According to r2SCAN, a (210)-oriented surface of Fe₅Al₄ (I4/mmm, no. 139) has a surface energy of 1.97 J/m2. At the r²SCAN, against HSE06's band edges level, a native magnesium interstitial in MgMo₂O₇ (P2₁/c, no. 14) shows a defect's donor level, below the conduction-band bottom of 0.80 eV and a defect's deepest level, from the nearer band edge of 1.72 eV. At the HSE06 level, InAsSe (Pnma, no. 62) shows a calculated band gap of 1.23 eV. At the the study of a defect (r²SCAN, against HSE06's band edges) level, hydrogen in an interstitial position in Be₂Sn₂AsP₃ (C2, no. 5) shows a defect's formation energy in mid-gap, under the growth that favours it of 1.79 eV. At the r²SCAN+rVV10 level, SrZrTeO6 (P312) shows a calculated band gap of 3.41 eV. At the r²SCAN+rVV10 level, Ba₃GaAs₃ (Cmce, no. 64) shows a bulk modulus of 41 GPa. At the r2SCAN level, Co₃Pb₅Ge (C2/m, no. 12) shows a volume of 22.7 Å³/atom. At the r²SCAN (on a learned potential's structures, which DFT didn't relax again where its forces were small, with any size correction from that potential's own relaxations) level, Sc₂Fe₃Ru (P6₃/mmc, no. 194) (ion: Fe, by: vacancy, directions: 1) shows a migration barrier for Fe by vacancies along the easiest path of 1.23 eV. According to r2SCAN, a (11-20)-oriented surface of Pb₂GeTeSe₂ (P3m1, no. 156) (remark: on (11−20), next to Ge and Pb) has a barrier to splitting gaseous H2 in r2SCAN of 1.135 eV, an energy of H2's fragments side by side in r2SCAN of 0.97 eV and a transition-state energy for splitting H2 in r2SCAN of 1.13 eV. According to r2SCAN, a (100)-oriented surface of Cu₁₅ZnAl₄ (P4/mmm, no. 123) has a surface energy of 1.72 J/m2. According to r2SCAN, the (001) surface of MoGeAs (C2/m) (remark: on (001), next to As and Mo) has a barrier to splitting adsorbed H2 in r2SCAN of 0.27 eV and a transition-state energy for splitting H2 in r2SCAN of -0.05 eV. According to r2SCAN, Nb₃Sb₂Te₅ (I-43m, no. 217) has a volume of 24.2 Å³/atom. At the r2SCAN level, TiCoAs (Pnma) shows an energy of the cheapest swap of two unlike atoms of 2.87 eV. At the r2SCAN level, a (41-50)-oriented surface of rhombohedral BaCN₂ shows a surface energy of 0.25 J/m2. According to r2SCAN, a (001)-oriented surface of Na₂CN₂ (C2/m, no. 12) has a surface energy of 0.41 J/m2. According to PBEsol, a (031)-oriented surface of CuAl₇Ti₈N₁₆ (P-1, no. 2) has a work function of 3.11 eV.